According to rev-vdW-DF2, adsorbed HfCl4 on clean CoSi2(111) with a Si–Co–Si triple layer as the outermost layer (molecular adsorbate, areal density 0.91 nm⁻²) (remark: at best metastable, as a reacted form is lower in r2SCAN+rVV10) has a length of the shortest adsorbate-to-surface Hf-Co bond of 2.63 Å.